Computed values

r2SCAN run on AlN (P6₃mc), cleavage along a (10-10) plane doped with Te at N sites, wurtzite-type, Te sheet concentration 1.62 nm⁻², i.e. 1 per 4 (1×1) cells of the plane, no net charge, original interplanar gap of 1.79 Å at the cut, each half ending in Al and N, Te at the surface following cleavage and relaxation finished: QTAIM atomic charge q(Te) = -1.38 e, d_min(Te-Al) = 2.706 Å, z(Te) − z(topmost host atom) = 1.05 Å, local magnetic moment on Te = 0.00 μB
r2SCAN run on Al₃Ni₂ (P-3m1), vacancy-mediated migration of Sb, Al-substitutional, in a pair with V_Al, rich limits at Δμ_i = 0 or zero vacancy formation energy, whichever is reached first, without other compounds (remark: this method missed its lab check; an upper bound; diffusion in real samples may be far faster) finished: diffusion activation energy at the equilibrium vacancy concentration under Ni-rich conditions = 2.81 eV, diffusion activation energy at the equilibrium vacancy concentration under Al-rich conditions = 3.87 eV
r²SCAN+rVV10 run on β-Si₃N₄(0001) functionalized with NH₂ at 6.0/nm² and NH at 6.0/nm², band of the rock of NH2 bonded to Si (3 modes per cell) at the reacting site before the step N-H* + RuCp2 → N-Ru(C5H5)* + CpH, lateral cell size 1.5 nm² (remark: not checked against measurements) finished: IR band intensity per simulation cell (electric field along the surface normal) = 4.3 km/mol
RPBE//r²SCAN+rVV10 run on H-passivated Si(110) (one H per top Si atom) in which 0.8 H/nm² have been swapped for I, lateral cell area of 1.25 nm² (remark: r2SCAN+rVV10 missed its lab check on level shifts) finished: E_vac(modified) − E_vac(unmodified), each relative to the potential deep in the slab = 0.15 eV
r²SCAN ΔSCF on r²SCAN+rVV10 geometries run on hydroxylated anatase TiO₂(001) at a terminal OH coverage of 4.7 nm⁻², C atom (bonded to 3 H and N; 2.0 Å above the adsorbate-free surface's top heavy atom; one of 2 alike) of intact adsorbed HfCp(NMe2)3, coverage = 0.78/nm2 (remark: not checked against measurements; the real surface's full reconstruction is left out; at best metastable, as a reacted form is lower) finished: shift in C 1s core-electron binding energy (CEBE) from C coordinated to 3 H and one N in an isolated HfCp(NMe2)3 molecule = -0.47 eV, initial-state term of the carbon 1s core-level shift (CLS), taking carbon bonded to 3 H and N in an isolated (C₅H₅)Hf[N(CH₃)₂]₃ molecule as zero = 0.57 eV, final-state (relaxation) contribution to the C 1s binding-energy shift vs C bound to 3 H and one N in gaseous CpHf(NMe2)3 = -1.04 eV
PBEsol run on Rh₂Si (Pnma), Co₂Si structure with b < a < c, under uniaxial tensile stress in the [100] direction finished: σ_true (tension, ε = 1%) = 1.28 GPa, σ_true (tension, ε = 2.5%) = 2.91 GPa, σ_true (tension, ε = 5%) = 4.80 GPa, σ_true (tension, ε = 7.5%) = 6.16 GPa, σ_true (tension, ε = 10%) = 7.19 GPa, σ_true (tension, ε = 12.5%) = 8.44 GPa
TASK on r²SCAN geometries run on O-doped 4H-SiC (P6₃mc, 1.56% of Si sites substituted, 7.6×10²⁰ cm⁻³), ordered neutral dopants, h site next to 4 C, undoped-host r2SCAN lattice, site symmetry Cs, no SOC (remark: not checked against measurements; another form is close in energy, and other methods may prefer it) finished: percentage contribution of oxygen to the conduction band minimum (CBM) = 0.7 %, CBM spin splitting (minority − majority) = 0.014 eV
DD-RSH-CAM run on ordered Ga₀.₂₅Al₀.₇₅P (P-43m), interstitial Cl atom (Clᵢ), chemically ordered alloy finished: distance between Cl and its nearest neighbor P in the +1 charge state = 2.10 Å, distance between Cl and its nearest neighbor Al in the -1 charge state = 2.31 Å
r²SCAN on HSE06 geometries run on cubic diamond (C), pair made of Ge at a substitutional site and a C interstitial (Ge_C–Cᵢ), charge -1, spin 1/2, about Cs symmetry, nucleus: C with 4 C at 1.38 to 1.55 Å, 1.38 Å from the atom with the most spin (remark: in a test radical the isotropic part was over 25% off the all-electron value) finished: ¹³C isotropic hyperfine parameter a_iso = -24.1 MHz, dipolar ¹³C hyperfine coupling constant T (A∥ = a_iso + 2T) = -1.60 MHz
PBEsol run on w-AlN with 12.5% of the cation sites occupied by Mg and 12.5% by Zr (dopants filling adjacent c-planes in sequence), unstressed, Al₃₆Mg₆Zr₆N₄₈ simulation cell, polarization switching of 48 f.u. along the lowest unconstrained path identified (remark: not checked against measurements) finished: polarisation switching barrier = 68.7 meV per formula unit
r²SCAN+rVV10 run on bare aluminum (111) substrate, band of the C-H stretch of CH bonded to two C (4 modes per cell) at the reacting site after the step RuCp2 → Ru(C5H5)* + C5H5*, lateral cell size 1.1 nm² (remark: such values missed their lab check in r2SCAN+rVV10; the product may have lower forms) finished: harmonic frequency ω of the band's lowest-frequency mode = 3178 1/cm, harmonic vibrational frequency of the band's highest mode = 3209 1/cm
ωB97M-V/SMD//B3LYP-D4 run on the first transition state in the aqueous cleavage of the Si-Si bond of Si(OH)3-SiH2F (a cluster model of silicon) by F⁻, 3 further explicit waters, etchant at 1 mol/L, associative path; at this point: Si-F forms finished: bond order (Wiberg) of the Si–Si linkage to the departing fragment = 0.85, intrinsic atomic orbital (IAO) charge on the Si center = 1.52 e, IAO charge on the leaving Si = 0.81 e, WBI of the forming Si–F bond = 0.23
HSE06 on r²SCAN geometries run on Be-doped GaAlAs₂ (P-4m2, 6.25% of Ga sites substituted, 6.8×10²⁰ cm⁻³), neutral dopants arranged periodically in an ordered alloy, fixed undoped r2SCAN cell, without spin-orbit interaction (remark: this method missed its lab check) finished: optical bandgap increase with E_F lowered rigidly in the undoped host bands to give the same hole count = 0.254 eV, optical effective mass of the undoped host at the same hole concentration in the rigid-band approximation = 0.470 m0, unscreened free-carrier plasma energy from rigid emptying of the undoped host's valence bands to the same hole concentration = 1.42 eV
harmonic transition-state theory on optB88-vdW//rev-vdW-DF2 run on reaction Ir(MeCp)(cod)* + O* → Ir(cyclo[CH2CH2CHCHCH2CHCHCH])(MeCp)* + OH* on Ir(100), cod: 1,5-cyclooctadiene (remark: the same calculation in rev-vdW-DF2 missed its lab check on barriers) finished: log10 of the forward rate coefficient in s⁻¹ per surface site at 200 °C, for unit coverages of the reactants = 3.1, log10 of the forward rate coefficient in s⁻¹ per surface site at 300 °C, for unit coverages of the reactants = 4.8, log10 of the forward rate coefficient in s⁻¹ per surface site at 400 °C, for unit coverages of the reactants = 6.0
LAK on r²SCAN geometries run on amorphous Ga-Zn oxide (Ga:Zn = 2:1), Zn atom (bonded to 4 O; 3.73 Å from the defect) at interstitial H (charge -1; as H on metal; nearest metals Ga at 1.6 Å, Zn at 1.8 Å, Zn at 3.0 Å, Ga at 3.4 Å and Ga at 3.4 Å) (remark: such values missed their lab check; a learned potential made the glass; usually not the lowest form at this charge) finished: ⁶⁷Zn quadrupolar coupling constant C_Q = 15.5 MHz
PBEsol ΔSCF on r²SCAN+rVV10 geometries run on adsorbate-free β-Ga₂O₃(010), Cl atom (in Cl2HSi; bonded to Si, and to Ga of the surface) of reacted SiHCl3 (split into Cl2HSi (on Ga and O) and Cl (on Ga)), coverage = 0.73/nm2 (remark: not checked against measurements; the surface is metastable, as it has a lower form; other products may be lower) finished: Cl 2p3/2 binding energy shift relative to Cl bonded to Si in gas-phase SiHCl₃ = -0.05 eV